wurtzite AlN (P63mc), Be on Al's site next to Y on Al's site, charge 0, spin 1/2, about C1 symmetry, nucleus: Al with 4 N at 1.88 to 1.90 Å, 4.37 Å from the atom with the most spin | DD-PBE0 on HSE06 geometries | ²⁷Al nuclear quadrupole coupling constant (NQCC): -1.48 MHz | N↑ − N↓ in the atom's Voronoi cell: 0.014 electrons
theta-Al₂O₃, F-vacancy pair (FO–VO), charge 0, spin 1/2, on the O site with 3 Al at a mean 1.83 Å and the O site with 3 Al at a mean 1.79 Å, about C1 symmetry, nucleus: Al with 2 O at 1.82 to 1.85 Å and 1 Al at 2.46 Å, with the most spin | r²SCAN on HSE06 geometries | ²⁷Al nuclear quadrupole coupling constant (NQCC): 21.4 MHz | N↑ − N↓ in the atom's Voronoi cell: 0.270 electrons